reaction Ta(Cp)* + H* → Ta* + CpH* on Si-terminated TaSi2(10-12) by RPBE//rev-vdW-DF2 (remark: this method puts whole depositions too far uphill) => surface reaction energy ΔE, each adsorbate in its own cell 2.59 eV
reaction MoOF4* + H* → MoOF3* + HF* on the Mo(110) surface by RPBE//rev-vdW-DF2 (remark: this method puts whole depositions too far uphill) => surface reaction energy ΔE, each adsorbate in its own cell 0.67 eV